{"compound": "B1 lead(II) selenide", "system": "argon in an interstitial position, Δμ_i = 0 for all elements, relative to the elemental phases", "method": "HSE", "remark": "a lower state may be missing; not checked against measurements", "E_form (E_F at midgap) [eV]": 3.33, "q minimizing the formation energy E_f(q) at E_F = E_g/2 above the VBM [e]": 0.00, "formation energy at the VBM for charge state 0 [eV]": 3.33}
{"compound": "tetragonal Al₂SbAs", "space_group": "P4̄m2", "system": "nitrogen in an interstitial position, chemically ordered alloy, elemental reservoirs (Δμ_i = 0 for all species)", "method": "rev-vdW-DF2 with HSE06 band edges", "remark": "a lower state may be missing; not checked against measurements", "E_form (E_F at midgap) [eV]": 1.05, "q minimizing the formation energy E_f(q) at E_F = E_g/2 above the VBM [e]": 0.00}
{"compound": "wurtzite InN", "space_group": "P63mc", "system": "Se on N's site, with the pure elements as reservoirs", "method": "rev-vdW-DF2 with HSE06 band edges", "remark": "an unsure finite-size correction; not converged with the cell's size; not checked against measurements", "E_form (E_F at midgap) [eV]": -0.89, "q minimizing the formation energy E_f(q) at E_F = E_g/2 above the VBM [e]": 1}
{"compound": "cubic GaAl₃P₄", "space_group": "P4̄3m", "system": "sulfur substitutional on phosphorus, chemically ordered alloy, elemental reservoirs (Δμ_i = 0 for all species)", "method": "r²SCAN with HSE06 band edges", "remark": "not checked against measurements", "E_form (E_F at midgap) [eV]": -0.59, "q minimizing the formation energy E_f(q) at E_F = E_g/2 above the VBM [e]": 1}